Computed values

N vacancy close to the GaN(0001)/Al2O3 interface, 6.2 Å into the GaN from interface 2, the N face, (000-1), of GaN against Al2O3, at a site bonded to 4 Ga
functional: DFT-HSE06
remark: one site in one model; this method missed its lab check
transition level above valence band of amorphous Al2O3 (+1/0): 4.51 eV
transition level below conduction band of amorphous Al2O3 (+1/0): 0.93 eV
transition level above valence band of GaN (0/-1): 3.11 eV
transition level below conduction band of GaN (0/-1): 0.11 eV
transition level above valence band of amorphous Al2O3 (0/-1): 4.60 eV
transition level below conduction band of amorphous Al2O3 (0/-1): 0.84 eV

a free-standing (110) film of 6 cation layers cut from tetragonal (P42/nmc) HfO2, indexed on a 3.6 × 3.6 × 5.2 Å cell, with 1 H2O taken up on each face per 26 Å² cell
functional: r2SCAN+rVV10
remark: not checked against measurements; it may have no barrier to the lower form; sensitive to the arrangement of H; only metastable
effective coordination number in cation layer 1 (counted from the face with the higher vacuum level): 6.2
effective coordination number in cation layer 2 (counted from the face with the higher vacuum level): 7.1
effective coordination number in cation layer 3 (counted from the face with the higher vacuum level): 6.6
effective coordination number in cation layer 4 (counted from the face with the higher vacuum level): 6.6
effective coordination number in cation layer 5 (counted from the face with the higher vacuum level): 6.9
effective coordination number in cation layer 6 (counted from the face with the higher vacuum level): 6.2